Crystal, Symmetry, Method, Result
EuAs2O6, P-31m, r2SCAN meta-GGA, mean atoms-in-molecules (AIM) basin volume for Eu 18.5 Å³; mean atoms-in-molecules (AIM) basin volume for As 6.1 Å³; mean atoms-in-molecules (AIM) basin volume for O 13.5 Å³
Fe2P2O7, P-1, r²SCAN+U, mean atoms-in-molecules (AIM) basin volume for Fe 10.5 Å³; mean atoms-in-molecules (AIM) basin volume for P 2.7 Å³; mean atoms-in-molecules (AIM) basin volume for O 13.9 Å³
MoPdPt, Pmmm, r2SCAN meta-GGA, mean atoms-in-molecules (AIM) basin volume for Mo 13.1 Å³; mean atoms-in-molecules (AIM) basin volume for Pd 14.8 Å³; mean atoms-in-molecules (AIM) basin volume for Pt 16.9 Å³
Tl5Cd2Cl12, C2/m, r²SCAN+rVV10, mean atoms-in-molecules (AIM) basin volume for Tl 27.0 Å³; mean atoms-in-molecules (AIM) basin volume for Cd 15.7 Å³; mean atoms-in-molecules (AIM) basin volume for Cl 29.9 Å³
CaCuP4O12, C2/c, r²SCAN+U, mean atoms-in-molecules (AIM) basin volume for Ca 11.9 Å³; mean atoms-in-molecules (AIM) basin volume for Cu 8.9 Å³; mean atoms-in-molecules (AIM) basin volume for P 2.9 Å³; mean atoms-in-molecules (AIM) basin volume for O 16.1 Å³
ScTa4Ru5, P4/mmm, r2SCAN meta-GGA, mean atoms-in-molecules (AIM) basin volume for Sc 9.9 Å³; mean atoms-in-molecules (AIM) basin volume for Ta 13.5 Å³; mean atoms-in-molecules (AIM) basin volume for Ru 19.0 Å³
Ca8Bi5As, I-4, r²SCAN+rVV10, mean atoms-in-molecules (AIM) basin volume for Ca 15.6 Å³; mean atoms-in-molecules (AIM) basin volume for Bi 51.5 Å³; mean atoms-in-molecules (AIM) basin volume for As 43.7 Å³
Ba2Pd5Si4, Fmmm, r2SCAN meta-GGA, mean atoms-in-molecules (AIM) basin volume for Ba 26.1 Å³; mean atoms-in-molecules (AIM) basin volume for Pd 21.3 Å³; mean atoms-in-molecules (AIM) basin volume for Si 16.2 Å³